## cubic perovskite SrTiO3, carbon substitutional on titanium
HSE06 hybrid DFT results
lowest stable charge: 0.00 e

## Pb2ZrTiO6 (R3m, rhombohedral), arsenic interstitial defect
HSE06 hybrid DFT results
remark: a lower state may be missing; the guest may have taken a host atom's site; a further charge may be stable; this method missed its lab check
lowest stable charge: -3 e

## cristobalite-like GeSe2 (I-42d, tetragonal), molybdenum substitutional on germanium
r2SCAN+rVV10 with HSE06 band edges results
lowest stable charge: -2 e

## fluorite CaF2, oxygen substitutional on fluorine
r2SCAN with HSE06 band edges results
remark: this method missed its lab check
lowest stable charge: -1 e

## ordered Hf0.5Zr0.5O2 (P21, monoclinic), lanthanum substitutional on zirconium, alloy with ordered site occupancies
HSE06 hybrid DFT results
remark: not checked against measurements
lowest stable charge: -1 e

## ZrO2 (Pca21), C on Zr's site
r2SCAN with HSE06 band edges results
remark: a further charge may be stable
lowest stable charge: -2 e

## YAl3N4 (Cm), As on Al's site, an ordered alloy, on the 2a site with 4 N neighbours at a mean 1.96 Å
HSE06 hybrid DFT results
remark: a charge may not be stable
lowest stable charge: -4 e

## 2H-MoS2, yttrium substitutional on molybdenum
DD-RSH-CAM results
remark: a charge may not be stable; this method missed its lab check
lowest stable charge: -3 e

## Ge-I, substitutional nickel dopant
HSE06 hybrid DFT results
remark: a further charge may be stable; a charge may not be stable; this method missed its lab check
lowest stable charge: -2 e

## bixbyite Dy2O3, nitrogen interstitial defect
r2SCAN with HSE06 band edges results
remark: a lower state may be missing; the guest may have taken a host atom's site; a further charge may be stable
lowest stable charge: -3 e

## ZnInGaO4 (R3m, rhombohedral), silver substitutional on zinc
HSE06 hybrid DFT results
lowest stable charge: -1 e

## C-type Y2O3, palladium interstitial defect
DD-RSH-CAM results
remark: a further charge may be stable; a lower state may be missing; the carriers may be the host's own; a charge may not be stable; this method missed its lab check
lowest stable charge: -3 e

## 4H-SiC (P63mc), Cr on C's site, on the 2a site with 4 Si neighbours at a mean 1.89 Å
DD-RSH-CAM results
remark: a charge may not be stable; this method missed its lab check
lowest stable charge: -1 e

## ScAl7N8 (Cm), P on Al's site, an ordered alloy, on the 2a site with 4 N neighbours at a mean 1.91 Å
DD-RSH-CAM results
remark: a charge may not be stable
lowest stable charge: -4 e

## zinc-blende GeSi (F-43m), Cu on Si's site
HSE06 hybrid DFT results
remark: a charge may not be stable; a lower state may be missing; a further charge may be stable; this method missed its lab check
lowest stable charge: -2 e

## alpha-As2Se3, tungsten interstitial defect
r2SCAN+rVV10 with HSE06 band edges results
remark: a lower state may be missing
lowest stable charge: -2 e

## zinc-blende AlP (F-43m), interstitial Ti
HSE06 hybrid DFT results
remark: a lower state may be missing; a further charge may be stable; this method missed its lab check
lowest stable charge: 0.00 e

## ferroelectric LiTaO3 (R3c), Sb on Ta's site
HSE06 hybrid DFT results
remark: a further charge may be stable
lowest stable charge: -2 e

## m-HfO2, rhodium substitutional on hafnium
r2SCAN with HSE06 band edges results
remark: a further charge may be stable
lowest stable charge: -3 e

## orthorhombic Ta3N5, fluorine interstitial defect
DD-RSH-CAM results
remark: a lower state may be missing; this method missed its lab check
lowest stable charge: -1 e

## h-BN (P63/mmc), As on N's site
DD-RSH-CAM results
lowest stable charge: -2 e

## CuAu-I Ga0.5Al0.5As, platinum substitutional on gallium, alloy with ordered site occupancies
r2SCAN with HSE06 band edges results
lowest stable charge: -2 e

## α-Al2O3, titanium interstitial defect
HSE06 hybrid DFT results
remark: a lower state may be missing; a further charge may be stable; this method missed its lab check
lowest stable charge: 0.00 e

## C (Fd-3m), Ti on C's site
HSE06 hybrid DFT results
remark: this method missed its lab check
lowest stable charge: -1 e

## quartz (SiO2) (P3221, trigonal), chromium substitutional on silicon
HSE06 hybrid DFT results
remark: this method missed its lab check
lowest stable charge: -2 e

## fluorite CeO2, carbon substitutional on cerium
DD-RSH-CAM results
remark: a charge may not be stable; the carriers may be the host's own; a further charge may be stable
lowest stable charge: -2 e

## ZnTe (F-43m), Ta on Zn's site
HSE06 hybrid DFT results
lowest stable charge: -1 e

## MgO (Fm-3m, cubic), nickel interstitial defect
DD-RSH-CAM results
remark: a lower state may be missing; a further charge may be stable; this method missed its lab check
lowest stable charge: 0.00 e

## Si2CN4 (Aea2, orthorhombic), boron interstitial defect
HSE06 hybrid DFT results
remark: a lower state may be missing; a further charge may be stable; the carriers may be the host's own; a charge may not be stable; this method missed its lab check
lowest stable charge: -3 e

## diamond cubic Si (Fd-3m), Cl on Si's site
r2SCAN with HSE06 band edges results
lowest stable charge: 0.00 e

## B-Ta2O5 (C2/c), Sb on Ta's site
HSE06 hybrid DFT results
lowest stable charge: -2 e

## beta-Si3N4 (P63/m, hexagonal), hafnium substitutional on silicon
r2SCAN with HSE06 band edges results
remark: a charge may not be stable; a further charge may be stable; the carriers may be the host's own
lowest stable charge: -4 e